r²SCAN+rVV10 gives Hf$_{0.5}$Zr$_{0.5}$O$_2$ in the monoclinic P21/c phase with cation-site fractions of 12.5% Y and 6.25% Ge and a compensating O-site vacancy fraction of 3.12% (σ = 0, single SQS configuration, Hf$_{13}$Zr$_{13}$Y$_4$Ge$_2$O$_{62}$) (remark: not checked against measurements) an energy relative to the polar o-phase (Pca2_1) of -11.9 meV per formula unit.
r²SCAN-D4//ωB97X-D3(BJ) predicts that gas-phase negative ion formation via e⁻ + SeOF$_2$ → SeOF + F⁻ (remark: not checked against measurements) has a thermodynamic threshold energy at 0 K of 0.43 eV.
CCSD(T)//ωB97X-D3(BJ) gives the gas-phase bond fission of NiOCl yielding NiCl + O (remark: not checked against measurements; some of this molecule's thresholds have a large triples correction) a dissociation energy at 0 K of 3.83 eV.
HSE06 predicts that a Pt atom occupying a Si lattice site in β-Si$_3$N$_4$ (charge +1, spin 1/2, about Cs symmetry, nucleus: Si with 4 N at 1.72 to 1.73 Å, 3.15 Å from the atom with the most spin, mean of 2 alike) (remark: the isotropic part lacks core polarization) has a ²⁹Si principal hyperfine coupling constant (smallest in magnitude) of -11.0 MHz, a ²⁹Si hyperfine parameter A$_2$ (principal values ordered by magnitude) of -11.3 MHz and a ²⁹Si HF tensor principal value A$_{ii}$ (largest in magnitude) of -16.0 MHz.
ωB97X-D3(BJ) predicts that gaseous Co(SiCl3)(CO)3 (name: tricarbonyl(trichlorosilyl)cobalt) has a Hirshfeld charge q(Co) of -0.10 e, a Hirshfeld charge on the trichlorosilyl ligand of 0.04 e, an algebraically smallest Hirshfeld charge of an individual carbon monoxide ligand of -0.01 e and a most positive Hirshfeld charge on a single CO ligand of 0.07 e.
ωB97X-D3(BJ) gives the gas-phase reaction Ru(cyclo[CHCHCHCHN])(EtCp) + C6H5OH → Ru(OC6H5)(EtCp) + cyclo[CHCHCHCHNH] (second reactant: a molecular model of a phenolic hydroxyl; surface modeled: an oxidised carbon mask, or a resist) a new H–N bond length in the second product of 1.00 Å and a second-product Mayer bond order for the newly created H–N bond of 0.99.
HSE06 ΔSCF predicts that an Al atom (bonded to 6 O at 1.84 to 2.05 Å; 0.1 Å into the amorphous ZrO2 from the interface) in a stack of a-ZrO$_2$/a-Al$_2$O$_3$ stack (remark: atoms' shifts narrowly missed their lab check; one small model of the interface; the frozen core made Al's shifts 12% off in test molecules; includes this model's interface dipole) has an Al 2p chemical shift from the average binding energy in the bulk-like region of the amorphous Al$_2$O$_3$ of -0.33 eV.
PBEsol ΔSCF on HSE06 geometries predicts that a Si atom (bonded to 1 F at 1.57 Å and 3 O at 1.60 to 1.62 Å; bonded to the added F; 3.7 Å into the amorphous SiO2 from the interface at the Si face (0001) of 4H-SiC) at an O dangling bond (backed by one Si) with F in place of the O (charge 0; 3.3 Å into the amorphous SiO2 from the interface at the Si face (0001) of 4H-SiC) in a stack of SiO$_2$ on the (0001) and (000-1) surfaces of 4H-SiC (remark: atoms' shifts narrowly missed their lab check; one small model of the interface; the frozen core made Si's shifts 12% too large in test molecules) has a Si 2p binding energy shift with respect to the same atom without the defect of 0.70 eV, an initial-state contribution to the Si 2p core-level shift relative to the same atom without the defect of 0.59 eV and a ΔE$_B$^final(Si 2p), screening term only, vs. the same atom without the defect of 0.11 eV.
ωB97M-V//r²SCAN+rVV10 predicts that aniline adsorbed on 4H-SiC(0001), with one H on each top Si atom (associative (non-dissociative) adsorption at 1.02 nm⁻²) (remark: not checked against measurements) has an E$_{ad}$ (negative values indicate attraction to the surface) of -0.57 eV.
r²SCAN+rVV10 predicts that Ir adatom on free-standing 1L 1H-MoSe$_2$ with a V_Mo + 3V_Se defect complex of adjacent sites, cut from the upper face (at the site where it settles coming from above) (remark: this method missed its lab check) has a z − z$_{mid}$, with z$_{mid}$ the mid-plane of the sheet of -0.02 Å.
r²SCAN+rVV10 on rev-vdW-DF2 geometries predicts that an ordered monolayer of the phosphonic acid C2H7O3P (R-PO(OH)2 → RPO3H* + ½ H2, R = ethyl) on bare Cu(100) substrate (remark: this kind of calculation missed its lab check; at one density or more, a proton has passed between the heads, so the equation gives their average form) has a coverage Γ of lowest E per molecule (tested at 3.94, 4.51 and 5.26) of 4.51 molecules/nm².
RPBE + transition-state theory with r²SCAN vibrations gives Al vacancy in Pt2Al3 (space group P-3m1) (remark: the same calculation in r2SCAN missed its lab check on diffusion in compounds) a log10(D$_{defect}$,c / cm² s⁻¹) at 300 °C of -11.0.
r2SCAN predicts that an ordered alloy formed by replacing 1 out of every 8 Ga atoms with C in As1 Ga1 (space group F$\bar{4}$3m, no. 216) (electrically neutral F$\bar{4}$3m cell of Ga$_7$CAs$_8$, tensile test along [111], fully relaxed apart from the imposed strain) (remark: the structure may change to another form before the highest stress; run without spin, though a magnetic state lies lower at the highest stress) has a volume change at 11.6% tensile strain of 7.9 %, a volume change at 11.9% tensile strain of 8.2 %, a volume change at 12.5% tensile strain of 8.8 %, a volume change at 15% tensile strain of 11.1 %, a volume change at 17.5% tensile strain of 13.4 % and a volume change at 20% tensile strain of 15.7 %.
r²SCAN ΔSCF gives a F atom occupying an O lattice site complexed with a F atom occupying an O lattice site in monoclinic HfO$_2$ (space group P2$_1$/c, no. 14) (charge 0, on the O site with 3 Hf at 2.04 to 2.14 Å, atom: Hf with 5 O at 2.04 to 2.36 Å and 2 F at 2.20 to 2.58 Å, 1.9 Å from the defect) (remark: such values missed their lab check, which had only other elements; the frozen core may make Hf's shifts 10 to 20% too large) a binding-energy shift of the Hf 4f photoemission peak from its position in the defect-free material of -0.29 eV, an initial-state contribution to the Hf 4f core-level shift relative to the perfect crystal of 0.24 eV and a final-state contribution to the Hf 4f core-level shift relative to the perfect crystal of -0.53 eV.
r²SCAN+rVV10 gives the ethanol/Ir(111) adsorption system with a clean substrate surface (associative (non-dissociative) adsorption at 0.98 nm⁻²) a shortest adsorbate–surface O–Ir distance of 2.24 Å, a largest change in carbon-oxygen bond length on adsorption of 0.032 Å and a largest change in oxygen-hydrogen bond length on adsorption of 0.010 Å.
RPBE on rescaled rev-vdW-DF2 geometries gives CuAl$_2$(001) (θ phase, Al termination) with Ge on one top-plane Al site (remark: the same calculation in rev-vdW-DF2 missed its lab check on pure metals) an E$_f$(Ge_Al) with respect to solid Ge and Al of 0.04 eV.